Relaxed structures from a DFT study of AlMeCl2 adsorbed on bare monoclinic HfO2(-111)

They can include metastable forms and reference structures, such as a clean host or a free molecule. Learned potentials proposed many of the starting structures, and made any amorphous part.

A slab (AlCCl2H3Hf36O72), relaxed in r2SCAN+rVV10 with the first 36 atoms held:
115
Lattice="11.8704 0 0 -4.9449 11.0328 0 0 0 30" pbc="T T F"
O 7.925 3.174 5
O 2.319 6.852 5
O -3.286 10.529 5
O 10.59 0.415 5.448
O 4.985 4.093 5.448
O -0.62 7.771 5.448
O 4.385 0.5 5.553
O -1.22 4.177 5.553
O 5.045 7.855 5.553
O 8.164 0.628 5.949
Hf 9.442 2.306 5.904
O 2.559 4.306 5.949
Hf 3.837 5.984 5.904
O -3.046 7.983 5.949
Hf -1.768 9.662 5.904
O 1.771 1.988 6.135
O 8.036 5.665 6.135
O 2.431 9.343 6.135
Hf 3.791 2.556 6.16
Hf -1.815 6.234 6.16
Hf 4.451 9.911 6.16
Hf 6.25 0.095 6.445
Hf 0.579 0.316 6.425
Hf 0.645 3.773 6.445
Hf 6.844 3.994 6.425
Hf 6.91 7.45 6.445
Hf 1.239 7.671 6.425
O 5.826 2.099 6.943
O 0.221 5.776 6.943
O 6.486 9.454 6.943
O -0.571 2.208 7.154
O 5.695 5.886 7.154
O 0.089 9.564 7.154
O 8.513 3.061 7.492
O 2.908 6.738 7.492
O -2.697 10.416 7.492
O 3.735 2.902 8.133
O -1.868 6.568 8.131
O 4.4 10.245 8.128
O 6.634 0.181 8.495
O 1.038 3.86 8.501
O 7.297 7.536 8.499
O 0.227 0.262 8.733
O 6.491 3.95 8.736
O 0.884 7.614 8.734
Hf 5.473 2.036 9.047
Hf -0.116 5.697 9.032
Hf 6.151 9.38 9.031
O 4.211 0.43 9.186
O -1.389 4.107 9.187
O 4.872 7.788 9.198
Hf -0.279 2.242 9.274
Hf 5.967 5.928 9.3
Hf 0.376 9.6 9.267
Hf 8.543 3.527 9.479
Hf 2.932 7.217 9.494
Hf -2.67 10.895 9.502
O 9.648 1.67 9.568
O 4.036 5.356 9.59
O -1.565 9.024 9.572
Hf 8.371 0.08 9.729
Hf -2.831 7.445 9.732
Hf 2.783 3.743 9.767
O 1.763 1.834 10.045
O 8.031 5.512 10.04
O 2.419 9.194 10.029
O 7.232 1.923 10.256
O 1.62 5.599 10.285
O -3.991 9.27 10.28
O -1.095 6.552 10.645
O 5.182 10.242 10.641
O 4.502 2.872 10.659
O -0.258 2.722 11.281
O 6.022 6.429 11.319
O 0.395 10.09 11.27
O 8.847 3.585 11.601
O 3.23 7.275 11.628
O -2.388 10.91 11.616
O 8.026 0.017 11.805
O -3.18 7.348 11.824
O 2.412 3.667 11.858
Hf 7.73 5.408 12.224
Hf 1.421 1.774 12.347
Hf 7.597 2.004 12.306
Hf 1.995 5.683 12.32
Hf 2.049 9.158 12.325
Hf -3.606 9.347 12.334
O 6.49 3.8 12.471
O 0.217 0.099 12.622
Hf -1.144 6.902 12.615
O 0.871 7.472 12.591
Hf 5.127 10.601 12.604
Hf 4.464 3.234 12.698
O 5.709 1.467 12.816
Hf -1.175 3.465 12.876
O 0.09 5.156 12.862
Hf 4.989 7.206 12.894
O 6.364 8.797 12.89
Hf -0.534 10.842 12.868
O 3.887 5.295 13.112
O 9.474 1.604 13.201
O -1.743 8.943 13.219
O 3.264 1.65 13.321
O -2.352 5.355 13.313
O 3.92 9.084 13.258
O 0.328 2.582 13.773
O 6.624 6.138 13.815
O 0.979 9.953 13.763
Cl 5.222 3.577 15.312
Al 6.159 5.613 15.421
Cl 4.504 7.106 15.572
H 8.271 4.962 16.68
C 7.442 5.652 16.863
H 7.871 6.65 16.987
H 6.994 5.368 17.818
